According to GW (G₀W₀@PBE), LaYO3 [P3m1] has a calculated E<sub>g</sub> (direct) of 5.940 eV.

According to DFT-PBE, trigonal GeSi<sub>3</sub>O<sub>8</sub> [P3] (-0.5% biaxial strain in the (0001) plane) has a calculated E<sub>g</sub> (direct) of 4.626 eV.

According to DFT (LDA), orthorhombic ZnGeO<sub>2</sub> [Cmc2<sub>1</sub>] has a calculated E<sub>g</sub> (direct) of 2.020 eV.

At the HSE06@PBE level, monoclinic BaCaMg<sub>4</sub>P<sub>4</sub> [P2/m] (+3% biaxial strain in the (100) plane) shows a calculated E<sub>g</sub> (direct) of 1.923 eV.

According to GW (G₀W₀@PBE), orthorhombic OsSe<sub>2</sub> [Pnnm] (on the lattice of FeSe2) has a calculated E<sub>g</sub> (direct) of 1.273 eV.

At the HSE06@PBE level, trigonal GeY<sub>2</sub>Sb<sub>2</sub>Te<sub>7</sub> [P3m1] (+3% biaxial strain in the (0001) plane) shows a calculated E<sub>g</sub> (direct) of 0.683 eV.

According to GW (G₀W₀@PBE), hexagonal InGaS<sub>2</sub> [P6<sub>3</sub>mc] (on the lattice of InGaSe2) has a calculated E<sub>g</sub> (direct) of 1.241 eV.

At the DFT-PBE level, an ultrathin sheet of GeSe<sub>2</sub> (+1.6% biaxial strain in its plane) (remark: doubtful: the gap is so narrow that the bands may be crossed or inverted) shows a calculated E<sub>g</sub> (direct) of 0.465 eV.

According to r2SCAN+D3(BJ), tetragonal GaAlAs<sub>2</sub> [P-4m2] (-1.5% biaxial strain in the (001) plane) has a calculated E<sub>g</sub> (direct) of 1.751 eV.

According to DFT-PBEsol, rhombohedral CdInAlO<sub>4</sub> [R3m] (-1% uniaxial strain along [0001]) has a calculated E<sub>g</sub> (direct) of 1.167 eV.

Measurements on unstrained GaN (wurtzite, P63mc) find a band gap of 3.44 eV (300 K). According to GW (G₀W₀@PBE), GaN (+0.75% biaxial strain in the (0001) plane) has a calculated E<sub>g</sub> (direct) of 2.832 eV.

According to DFT-r2SCAN, cubic KBH<sub>4</sub> [F-43m] (-2% uniaxial strain along [110]) has a calculated E<sub>g</sub> (direct) of 6.724 eV.